transition-state theory on r2SCAN+rVV10 (no better than guessing on published processes) gives the initial uptake of RuO4 with no inhibitor on bare Ru(0001) versus 4H-SiC(0001), with one H on each top Si atom (precursor at 10 Pa) (remark: this method missed its lab check on sticking probabilities; first steps on ideal surfaces, not a film's selectivity; this approach missed its lab check on selectivity; uptake on Ru(0001) may be too high) a lg of the Ru(0001)/H-terminated SiC uptake rate ratio at 150 °C of 6.0, a lg of the Ru(0001)/H-terminated SiC uptake rate ratio at 250 °C of 5.4 and a lg of the Ru(0001)/H-terminated SiC uptake rate ratio at 350 °C of 4.9.